Simulation summary

- Ce5Gd2O13 in R3m: DFT-r2SCAN in-plane (ab) hole effective mass 14 m_0